First-principles data

compound  space group  method  average volume per atom [A^3/atom]
Al2 B6 Mg1  P6/mmm, #191  PET-OMAD-S (machine-learned potential)  8.7